Calculated properties

With LAK on r2SCAN geometries, we obtain for an O atom (bonded to 2 In and 1 Zn; 2.84 Å from the defect) at an O vacancy holding one H (charge +1; as H on metal; the missing O was bonded to 1 In, 1 Ga and 2 Zn; nearest metals Ga at 1.9 Å, Zn at 2.0 Å, In at 2.3 Å, Zn at 2.6 Å and Ga at 3.5 Å) in amorphous InGaZnO4 of low density (5.53 g/cm³) (remark: such values missed their lab check; a learned potential made the glass) a ¹⁷O QCC (C_Q) of 4.79 MHz. With LDA, we obtain for (Be, Ti)-codoped w-GaN with Be on 12.5% and Ti on 12.5% of cation sites (fully relaxed Ga$_{36}$Be$_{6}$Ti$_{6}$N$_{48}$ supercell, one special quasi-random structure) (remark: not checked against measurements) a thickness coupling coefficient kt² of 3.5 %. Calculations on (Y, Ce)-codoped HfO$_{2}$ in the antipolar Pbca structure (12.5% and 6.25% cation substitution, respectively, with compensating vacancies at 3.12% of O sites) (fully relaxed Hf$_{26}$Y$_{4}$Ce$_{2}$O$_{62}$ supercell, one special quasi-random structure) with r2SCAN yield a pseudocubic short-axis length of 5.106 angstrom, an intermediate edge length of the pseudocubic cell of 5.132 angstrom and a long-axis lattice parameter of the pseudocubic cell of 5.237 angstrom. With transition-state theory on rev-vdW-DF2//r2SCAN+rVV10, we obtain for the reaction [C2H5O]* + Ru(tmm)(CO)3 → [C2H5O]Ru(tmm)(CO)2* + CO (Ru(tmm)(CO)3 = tricarbonyl(trimethylenemethane)ruthenium) at a full inhibitor layer of ethanol (bound by EtOH + OH* → C2H5O* + H2O; 5.6 per nm²), less one molecule per cell, on Cu$_{2}$O(100) model of the Cu native oxide, with 5.6 bridging OH sites per nm² (1.43 nm² slab cell, gas phase at 10 Pa) (remark: not checked against measurements; a higher saddle may lie on the way; a surface atom is drawn up, over an unknown barrier; an unconfirmed saddle; with estimated vibrations) a log10 of the rate constant from the adsorbed state in s⁻¹ at 250 °C of -16.3. With r2SCAN+rVV10, we obtain for a substrate-free Hf$_{0.5}$Zr$_{0.5}$O$_{2}$ film with a thickness of 3 cation layers, cut parallel to the (001) plane of the polar Pca21 crystal (polar axis c, Hf and Zr in alternate planes, 1×2 cell, with 1 × (O²⁻ added on the positive face and O²⁻ taken off on the negative face) per 53 Å² cell, faces named by its polarization as cut) (remark: not checked against measurements; the film left that phase as it relaxed, and what it became depends on the search) an average metal–oxygen bond distance for O bonded to 2 cations at the negatively poled surface of 2.03 angstrom, a ⟨q$_{Bader}$⟩ of O bound to 2 cations at the P− face of -1.28 e, an average metal–oxygen bond distance for O bonded to 3 cations at the negatively poled surface of 2.09 angstrom, a ⟨q$_{Bader}$⟩ of O bound to 3 cations at the P− face of -1.31 e, an average metal–oxygen bond distance for O bonded to 4 cations at the negatively poled surface of 2.22 angstrom and a ⟨q$_{Bader}$⟩ of O bound to 4 cations at the P− face of -1.36 e. Calculations on silicon-doped InP (F-43m) with a dopant concentration of 6.1×10²⁰ atoms/cm³ (3.12% of the phosphorus replaced) (periodically arranged neutral impurities, cell dimensions from r2SCAN+rVV10 for the undoped crystal, no spin-orbit interaction) with TASK on r2SCAN geometries (remark: not checked against measurements) yield a band velocity renormalization v/v$_{undoped}$ at the Fermi surface (corrected for Brillouin-zone folding) of 1, a spectral weight of the unfolded band at the Fermi surface of 78 %, a Si band character at E$_{F}$ of 7.6 % and a projected weight of the undoped band on the atom to be replaced, at the Fermi surface of 2.3 %. Calculations on (dimethylamino)trimethylsilane adsorbed on β-Si3N4(0001) with 6.0 Cl and 6.0 NH per nm² (1.50 nm² cell) with transition-state theory on r2SCAN+rVV10 (remark: not checked against measurements) yield a log10(k$_{des}$/s⁻¹) for molecular desorption at 150 °C of 12.8. Calculations on an O substitutional on P in zinc-blende GaP (charge 0, spin 1/2, about C3v symmetry, nucleus: Ga with 4 P at 2.36 Å, 3.87 Å from the atom with the most spin, mean of 3 alike) with HSE06 (remark: the isotropic part lacks core polarization) yield a ⁶⁹Ga isotropic hyperfine coupling of 114 MHz and a ⁶⁹Ga anisotropic hyperfine parameter b (A∥ = a + 2b) of 5.22 MHz.